Computed values

elementary step SiCl2CH2CHCH2* → CH2CHCH2* + SiCl2* over (Ni,Si)-terminated NiSi(010) indexed with b < a < c | rev-vdW-DF2 (remark: the saddle has no imaginary mode on a rigid slab) | length of the breaking C-Si bond in the transition state: 2.36 angstrom | net Bader charge of the adsorbate at the transition state: -1.24 e | zero-point vibrational energy correction to the forward reaction barrier: -0.04 eV
reaction SiH3CH3* → CH3* + SiH3* on Si-terminated MnP-type RhSi(011) (axes b < a < c) precovered with 10.1 F per nm², slab area 1.58 × 10⁻¹⁴ cm² per cell | rev-vdW-DF2 (remark: the layer has a lower arrangement that the search missed; the saddle has no imaginary mode on a rigid slab; the surface itself rearranges; counts from the reactant's rearranged layer; the top may be too high, as its layer is in a higher form than the reactant's; may include a further rebuilding of the surface) | length of the breaking C-Si bond in the transition state: 2.62 angstrom | net Bader charge of the adsorbate at the transition state: -0.08 e | zero-point vibrational energy correction to the forward reaction barrier: -0.06 eV
reaction cyclo[C(CH3)(Si)CHCHCHCH]* → (MeCp)* + Si* on Sc/Si-terminated ScSi(010) (axes c < a < b) | rev-vdW-DF2 | length of the breaking C-Si bond in the transition state: 2.17 angstrom | abs(ν_imag) at the TS, rigid slab: 18 cm⁻¹ | net Bader charge of the adsorbate at the transition state: -1.14 e | zero-point vibrational energy correction to the forward reaction barrier: -0.02 eV